We ran PET-OMat-S (machine-learned potential) on Cd4N (space group Pm-3m) and found that its volume per atom is 21 Å³/atom.
We ran rev-vdW-DF2 on zinc-blende HfC (space group F-43m) (at 12 GPa) and found that its volume per atom is 15 Å³/atom.